Simulation summary

amorphous SiO2 with 4.1 Si-CH3 groups/nm², reaction Mo(CO)6 → Mo(CO)5* + CO, 1.45 nm² cell by HSE06-D3(BJ)//r2SCAN+rVV10 (remark: not checked against measurements; may include the release of crowding strain; one patch of a glass that a learned potential made; the slab may have a lower form) => reaction energy before product desorption, relative to the separated reactants 0.36 eV, ΔE, separated reactants → separated products 0.58 eV, product desorption energy 0.22 eV
cubic AlAs (aluminum arsenide) (space group F-43m), slip by 1/6[11-2] on the (111) plane, in the glide set, under 3% tensile strain along the plane's normal, counting the work against that constant stress by DFT-r2SCAN => magnitude of the slip displacement vector 2.318 Å
neutral W atom interacting with a neutral Bi atom in vacuum, lowest electronic state found, relative to the separate atoms by scalar-relativistic Hartree-Fock (remark: not checked against measurements) => V(r = 0.45 Å) 8071.5 eV, V(r = 0.5 Å) 5596.1 eV, V(r = 0.6 Å) 2899.6 eV, V(r = 0.7 Å) 1622.8 eV, V(r = 0.8 Å) 951.3 eV, V(r = 0.9 Å) 579.7 eV
amorphous InGaZnO4 quenched at 3 K/ps, O vacancy holding one H (charge 0; as H on metal; the missing O was bonded to 3 In; nearest metals In at 2.1 Å, In at 2.1 Å, In at 2.2 Å, Zn at 2.9 Å and Ga at 3.5 Å) by LAK on r2SCAN geometries (remark: not checked against measurements; a learned potential made the glass; it may ionize in a larger cell; this form is never the stable one in HSE06) => RMS field spread σB of the whole In, Ga and H EPR hyperfine pattern about its center of gravity 145.4 mT, standard deviation of the complete electron paramagnetic resonance line shape from hyperfine coupling to all indium, gallium and hydrogen nuclei but the single largest contributor 96.4 mT, spin delocalization (participation ratio, fraction of the ~170-atom cell) 0.092
reaction Ti(CH3CH(CH3)O)3(NH2)* → Ti(CH3CH(CH3)O)3(NH)* + H* on N/Ti-terminated TiN(100) by harmonic transition-state theory on r2SCAN+rVV10//rev-vdW-DF2 (remark: the same calculation in rev-vdW-DF2 missed its lab check on barriers) => log10 of the forward rate coefficient in s⁻¹ at 200 °C -0.8, log10 of the forward rate coefficient in s⁻¹ at 300 °C 1.6, log10 of the forward rate coefficient in s⁻¹ at 400 °C 3.3, log10 of the backward rate constant in site⁻¹ s⁻¹ at 300 °C and unit coverages 6.3
β-ZrF4 (100) surface, ligand transfer F* + GeCl4 → Cl* + GeFCl3, which hands Cl to a top Zr atom (originally bonded to 6 F), 1.54 nm² cell by transition-state theory on ωB97M-V//r2SCAN+rVV10 (remark: r2SCAN+rVV10 missed its lab check on barriers; the products lie above the transition state) => log10 of the gas-surface reaction rate per open site in s⁻¹ at 1 Torr and 150 °C, gas phase as the initial state -2.6, log10 of the gas-surface reaction rate per open site in s⁻¹ at 1 Torr and 250 °C, gas phase as the initial state -2.1, log10 of the gas-surface reaction rate per open site in s⁻¹ at 1 Torr and 350 °C, gas phase as the initial state -1.7, log10 of the first-order rate constant in s⁻¹ for reaction of the adsorbed reactant at 150 °C 2.7, log10 of the first-order rate constant in s⁻¹ for reaction of the adsorbed reactant at 250 °C 4.4, log10 of the first-order rate constant in s⁻¹ for reaction of the adsorbed reactant at 350 °C 5.5
Si(100)-(2×1), with one Cl on each dimer atom, C atom (in C2H5; bonded to 3 H and C) of reacted AlEt3 (split into C4H10AlCl (with Cl from the slab, with no bond to the surface) and C2H5 (on Si)), coverage 0.85 per nm² by r2SCAN+rVV10 (remark: other products may be lower) => internuclear distance of the carbon-hydrogen bond 1.09 Å, bond length d(C-C) 1.52 Å, Δz above the uppermost heavy atom of the adsorbate-free surface 0.3 Å
clean (110) surface of molybdenum, reaction HfCl4 → HfCl3* + Cl* at a full inhibitor layer of (dimethylamino)trimethylsilane (bound by SiMe3(NMe2) → SiC5H14N* + ½ H2; 2.0 per nm²), 1.54 nm² cell, gas at 10 Pa by transition-state theory on optB88-vdW//r2SCAN+rVV10 (remark: not checked against measurements; from a constrained structure, not a true saddle; other bonds change too; the inhibitors move aside, over an unknown barrier; the rate leaves out the wait in a deeper state, so may be far too fast; the top may be a constrained point on the way into the layer; with estimated vibrations) => Arrhenius activation energy for reaction from the adsorbed state (250 °C) 0.31 eV, log10(k/s⁻¹) from the adsorbed state at 250 °C 9.1, log10(k_−1/s⁻¹) for the reverse step at 250 °C 0.3, base-10 logarithm of the reactive sticking coefficient, 250 °C -3.6
amorphous 4:2:3 indium-gallium-zinc oxide, In atom (bonded to 5 O; to 6 O without the defect; 2.55 Å from the defect) at an O vacancy holding one H (charge +1; as H on metal; the missing O was bonded to 1 In, 1 Ga and 1 Zn; nearest metals Ga at 1.9 Å, Zn at 2.3 Å, In at 2.6 Å, Zn at 3.0 Å and In at 3.5 Å) by LAK on r2SCAN geometries (remark: such values missed their lab check, which had only other elements; a learned potential made the glass; the sign means little, as η is near 1) => C_Q (e²qQ/h) of ¹¹⁵In -170 MHz
hexagonal SiC (silicon carbide) (space group P6_3mc), B_C at the (0001) double Shockley stacking fault (2SSF) of type (6,2), 4H polytype, Zhdanov numbers counted towards the Si face, charge -1 by PBEsol on rescaled r2SCAN geometries (VASP) (remark: not checked against measurements; uncertain by about 0.01 eV from the potential step across the fault) => energy change on moving the guest from a bulk cubic site on its lower-energy side of the polar fault to the site nearest the fault plane (negative if bound) 0.172 eV, energy change on moving the guest from a bulk cubic site on its lower-energy side of the polar fault to the lowest-energy site near the fault (negative if bound) 0.109 eV
gas-phase ion-pair formation e⁻ + Zr(SiMe3)Cl3 → Zr(SiMe3)Cl2⁺ (rearranged) + Cl⁻ + e⁻ by PBE0-D3(BJ)//ωB97X-D3(BJ) (remark: not checked against measurements) => reaction threshold energy from thermochemistry at 0 K 7.84 eV
clean (110) surface of tungsten, bis(tert-butylimido)bis(dimethylamido)molybdenum adsorbed on a full inhibitor layer of 3-hexyne (bound by hexyne → C6H9* + ½ H2; 3.4 per nm²), 1.48 nm² cell by optB88-vdW//r2SCAN+rVV10 (remark: not checked against measurements; its electronic state is in doubt) => molecular adsorption energy (negative if bound) -1.08 eV
a single Ru adatom at a B step (with a triangular microfacet) of Ni(111) by RPBE (remark: the same calculation in r2SCAN+rVV10 missed its lab check on barriers; the adatom is metastable, as it's lower once it enters or rearranges the surface) => upper-terrace diffusion barrier (hopping) 0.082 eV, Ed for hopping along the lower side of the step edge 0.440 eV, Ea for step descent by hopping (initial state at the upper step edge) 0.631 eV, step-edge (Ehrlich–Schwoebel) barrier for interlayer hopping, descent saddle minus terrace saddle 0.704 eV, Ea for step descent by exchange (initial state at the upper step edge) 0.002 eV, EES (exchange), descent saddle relative to terrace saddle 0.075 eV
gaseous Rh(C5Me5)(cod), from the crystal with space group P21/c, 4 formula units per primitive cell, hypothetical packing copied from the Co analogue by rev-vdW-DF2 => electric dipole moment 1.54 D, lowest normal-mode frequency (harmonic) 11 cm⁻¹, mean r(Rh–C) 2.192 Å
SiH3(NMe2) adsorbed on bare Ta(110), coverage 0.81 per nm², reacted: split into SiC2H6N (on Ta) and 3 × H (on Ta), 2 Si-H and 1 C-H bonds opened by rev-vdW-DF2 (remark: the same calculation in r2SCAN+rVV10 missed its lab check; other products may be lower) => ΔE_ads, reactive, from the gas phase (exothermic < 0) -4.76 eV
amorphous SiO2 (OH/Si = 1/6, modeled as Si36O75H6), one triplet O2 molecule by r2SCAN on r2SCAN+rVV10 geometries (remark: not checked against measurements; the glass is a bond-switching model; the search can miss sites where the gas takes an electron or reacts) => insertion energy at the most favorable site (from the gas phase, negative when bound, median across 5 cells) -0.09 eV
the reaction HF* → F* + H* on Si-terminated NbSi2(10-12) by rev-vdW-DF2 (remark: this method missed its lab check) => transition-state energy relative to the adsorbed reactant 0.15 eV, apparent activation energy relative to the gas-phase reactant -0.06 eV
the gas-phase dissociation SiMe2F(NHSiMe3) → SiMe2(NHSiMe3) + F by r2SCAN-D4//ωB97X-D3(BJ) (remark: not checked against measurements) => bond dissociation energy at 0 K 6.78 eV
AlHMe2 adsorbed on bare cubic TaN(100), distorted, coverage 0.65 per nm², intact by r2SCAN+rVV10 (remark: this method missed its lab check; the thin slab distorts; counts from the monomer, though the vapour can be largely dimers; the surface is metastable, as it has a lower form) => adsorption energy (negative if bound) -2.92 eV
gaseous (SiCl3)2O, name: hexachlorodisiloxane by ωB97M-V without VV10//ωB97X-D3(BJ) => electric dipole moment 0.02 D, mean static electronic polarizability volume α′ 18.6 Å3
gas-phase reaction NbO(OtBu)3 → NbO(OH)(OtBu)2 + Me2C=CH2 by ωB97M-V//PBE0-D3(BJ) (remark: not checked against measurements) => reaction enthalpy at 298 K 75.6 kJ mol⁻¹, ΔG_rxn at 298 K and 1 bar 17 kJ mol⁻¹, ΔG_rxn at 500 K and 1 bar -25 kJ mol⁻¹, ΔG_rxn at 700 K and 1 bar -67 kJ mol⁻¹
neutral V atom interacting with a neutral Ba atom in vacuum, lowest electronic state found, spin-unrestricted by scalar-relativistic ωB97M-V (remark: unlike r2SCAN's) => net number of unpaired spins at a separation of 1.8 Å 1
Al-doped anatase TiO2 with 2 Al substituting for Ti and 1 oxygen vacancy per 8 formula units, lowest arrangement found, (001) film at -2% biaxial strain, space group P-1, the ideal anatase cell's axes a ≤ b, single domain at 0 K and fixed strain by DFT-PBEsol (remark: the same calculation in r2SCAN+rVV10 missed its lab check; the anatase cell is partly reconstructed; functionals give different forms of the anatase cell; its symmetry isn't settled) => lowest principal value of the static dielectric constant κ 14.9, intermediate principal static dielectric constant 19.5, largest eigenvalue of the static dielectric tensor 22.8
monoclinic hafnium oxide, H_i–O_i, charge +1, at a 3-fold site of O, C1 symmetry by DFT-r2SCAN => H–O bond length at the defect 0.975 Å, H···O distance from the defect H atom to the nearest acceptor it points toward 1.88 Å, O-O bond distance at the defect site 1.490 Å, total spin moment m_spin 0 μB
tetragonal HfO2 in P42/nmc with Zr on 25% of cation sites, dopants filling adjacent cation planes in sequence, normal to b of the polar phase, stress-free, Hf24Zr8O64 cell by r2SCAN+rVV10 (remark: not checked against measurements) => Hill-averaged bulk modulus 206 GPa, GH 75 GPa
theta-alumina, Vac_Al center, charge +2, spin 3/2, on the Al site with 4 O at a mean 1.77 Å, about C1 symmetry, nucleus: Al with 6 O at 1.78 to 2.10 Å, part of the defect, 3.49 Å from the atom with the most spin by PBEsol on HSE06 geometries (remark: a lower, rearranged state exists; the state is in doubt; the ground state is unsure; the isotropic part lacks core polarization) => isotropic ²⁷Al HFCC -7.99 MHz, b(²⁷Al) = (A∥ − A_iso)/2 0.33 MHz
Li4Sr3Sb4 (space group Immm), r2SCAN structure, axes a < b < c by LAK + Boltzmann transport with a constant mean free path (remark: the same calculation in r2SCAN missed its lab check; without dispersion, so weakly bound layers or chains may lie too far apart; its Fermi surface is small, so slight doping could change this greatly; a component's sign depends on the scattering that is assumed; so anisotropic that a polycrystal's value can lie far from the mean) => 295 K ordinary Hall coeff. (low field, B along a, − for electrons, + for holes) 102 ×10⁻¹⁰ m³/C, weak-field ordinary Hall coefficient at 295 K with the magnetic field along the b axis 265 ×10⁻¹⁰ m³/C, ordinary part of the weak-field Hall coefficient at 295 K for H//c (RH < 0 if electron-like) -54.9 ×10⁻¹⁰ m³/C, ordinary Hall coefficient R0 in the weak-field limit at 295 K, averaged over directions (negative for electron-like carriers) 104 ×10⁻¹⁰ m³/C
tetragonal Pt2Si (diplatinum silicide) (space group I4/mmm), Pt_Si center by r2SCAN + dilute-defect thermodynamics with r2SCAN vibrations (remark: not checked against measurements) => log10 of the equilibrium defect concentration per lattice site at 400 °C in the stoichiometric crystal -20.2, log10 of the equilibrium defect concentration per lattice site at 400 °C with 0.2 at.% excess Pt -10.0, log10 of the equilibrium defect concentration per lattice site at 400 °C with 0.2 at.% excess Si -38.2
a rearranged form of amorphous Ta2O5 with OH, after adsorbing 1.6 HF per nm², 1.27 nm² cell by r2SCAN+rVV10 (remark: one patch of a glass that a learned potential made) => mean Bader charge of added H bonded to 1 O 0.64 e, d(H-O), mean for added H bonded to 1 O 0.974 Å
NiAl (space group Pm-3m), O off-centre on a vacant Ni site, CsCl type structure, 108-site supercell by DFT-r2SCAN (remark: not checked against measurements) => site preference energy (by which it's more stable than O off-centre on a vacant Al site, with the chemical potentials of the host's elements equally far below the pure elements') 2.43 eV, site preference energy (by which it's more stable than interstitial O, with the chemical potentials of the host's elements equally far below the pure elements') 1.11 eV
MeOH adsorbed on chlorinated rutile TiO2(110), with 2.6 terminal Cl and 2.6 bridging Cl per nm², coverage 0.87 per nm², intact by r2SCAN+rVV10 (remark: not checked against measurements; depends on the slab's thickness) => adsorption energy (negative if bound) -1.51 eV
layered hexagonal (held flat) Al0.75Sc0.25N with Y on 8.33% of the cation sites, stress-free, one quasi-random Al32Sc12Y4N48 cell by r2SCAN+rVV10 => average AIM (Bader) charge of Al 2.50 e, average AIM (Bader) charge of Y 1.95 e, average AIM (Bader) charge of Sc 1.88 e, average AIM (Bader) charge of N -2.30 e